{"compound": "(11-20)-oriented trigonal CaAlSiH surface", "space_group": "#156", "system": "4.1 Å slab", "method": "HSE06", "electron affinity [eV]": 3.3}
{"compound": "(100)-oriented tetragonal Ba2TiSe4 surface", "space_group": "#139", "system": "7.4 Å slab", "method": "PBEsol", "remark": "doubtful: the cell's symmetry or starting geometry may have kept it from a lower structure", "electron affinity [eV]": 4.2}